Calculated properties

As2 Cs1 Mg4 P1 in P4/mmm by evGW0@r²SCAN -> computed band gap 2.15 eV